First-principles data

r²SCAN+rVV10 + transition-state theory with a kT/h prefactor gives an intact Si-O bond near the SiO₂/4H-SiC interface on the (112̄0) face (0.2 Å into the 4H-SiC from interface 1, total charge 0, reaction: Si-O + H2O → Si-OH + H-O) (remark: one path at one site in one model; may include a change elsewhere in the stack; not checked against measurements) a common logarithm of the forward rate coefficient in s⁻¹, with zero-point correction, at 125 °C of -30.8 and a common logarithm of the forward rate coefficient in s⁻¹, with zero-point correction, at 400 °C of -12.7. r²SCAN + transition-state theory with a kT/h prefactor predicts that a Si dangling bond (backed by three O) near the interface of SiO2 on Si(110) (4.3 Å into the amorphous SiO2 from interface 2, total charge 0, reaction: Si-H + H′2 → Si-H′ + HH′) (remark: one path at one site in one model; the same calculation in HSE06 missed its lab check) has a common logarithm of the forward rate coefficient in s⁻¹, with zero-point correction, at 125 °C of -17.9, a common logarithm of the forward rate coefficient in s⁻¹, with zero-point correction, at 400 °C of -5.1, a zero-point-corrected log10 of the reverse reaction rate in s⁻¹ at 125 °C of -18.9 and a zero-point-corrected log10 of the reverse reaction rate in s⁻¹ at 400 °C of -5.7.